First-principles data

reaction cyclo[CH2CHCHCHCHCH]* → C6H6* + H* on Si-terminated C49-TiSi2(021) (axes a < c < b) by harmonic transition-state theory on optB88-vdW//rev-vdW-DF2 (remark: the same calculation in rev-vdW-DF2 missed its lab check on barriers) -> log10 of the backward rate constant in s⁻¹ (300 °C, per site at unit coverages) 2.2